{"formula": "Ta3Cr intermetallic", "sg": "Pm-3n", "case": "in the Mo3Cr lattice", "xc": "DFT (LDA)", "average DOS within approximately ±0.2 eV of the Fermi level [states/eV per atom]": 1.199, "max. atomic spin moment ms [μB]": 0.000}
{"formula": "Ta4Cu", "sg": "Fmmm", "xc": "DFT (r2SCAN)", "calculated band-gap energy [eV]": 0.00}
{"formula": "MoSe3 (molybdenum selenide)", "sg": "Im-3", "xc": "PET-OMAD-S (machine-learned potential)", "mean atomic volume [Å³/atom]": 21.2}
{"formula": "Ga2Al2N3Sb", "sg": "Cm", "xc": "DFT (r2SCAN)", "heat of formation [eV atom⁻¹]": -0.40}
{"formula": "Rh5Ge3", "sg": "Cmmm", "xc": "rev-vdW-DF2", "average DOS within approximately ±0.2 eV of the Fermi level [states/eV per atom]": 0.416}
{"formula": "CaIn2PbCl6 (calcium indium lead chloride)", "sg": "R3", "xc": "DFT (r2SCAN)", "remark": "doubtful: two programs disagree under PBEsol", "ne − no": -0.028}
{"formula": "In2Al5As6Sb", "sg": "R3m", "case": "(0001) in-plane biaxial strain of -2.25%, no out-of-plane cell relaxation", "xc": "MACE-MPA-0+D3(BJ) (machine-learned potential)", "lowest q = 0 optical phonon frequency ν_opt (minus sign if imaginary) [cm⁻¹]": 25.92}
{"formula": "TiRu4Al3 intermetallic", "sg": "I4/mmm", "xc": "hybrid DFT (HSE06)", "remark": "without LO-TO splitting", "highest-frequency Γ mode without LO–TO splitting [cm⁻¹]": 364}
{"formula": "CuAl2AsS2", "sg": "I-4m2", "case": "in the CuAl2AsSe2 lattice", "xc": "WC", "calculated Eg^dir [eV]": 0.515}
{"formula": "LiHg2TlS4 (lithium mercury thallium sulfide)", "sg": "I-42m", "xc": "DFT (PBEsol)", "CBM effective mass [m_e]": 0.08}
{"formula": "Ge2Si", "sg": "Imma", "xc": "PET-MAD-S 1.6 (machine-learned potential)", "mean atomic volume [Å³/atom]": 21.9}
{"formula": "zinc-blende Si0.5Ge0.5", "case": "biaxial ε∥ = +1.2%, (110) plane", "xc": "DFT (r2SCAN)", "mean atomic volume [Å³/atom]": 21.7}
{"formula": "PbSTe", "sg": "P6_3mc", "xc": "DFT (LDA)", "remark": "doubtful", "average DOS within approximately ±0.2 eV of the Fermi level [states/eV per atom]": 0.720}
{"formula": "Rb2ZnGeSe4", "sg": "I-42m", "xc": "TM", "mean atomic volume [Å³/atom]": 27.2}
{"formula": "AlVO4", "sg": "Fd-3m", "xc": "hybrid DFT (HSE06)", "a-axis length [angstrom]": 8.040, "ρ [g cm⁻³]": 3.627, "average nearest-neighbor distance ⟨dNN⟩ [angstrom]": 1.714, "average bond length from V to its 4 closest atoms [angstrom]": 1.701}
{"formula": "ordered In0.8Al0.2Sb", "sg": "I-4m2", "xc": "PET-OMAD-S (machine-learned potential)", "lowest q = 0 optical phonon frequency ν_opt (minus sign if imaginary) [cm⁻¹]": 36.16}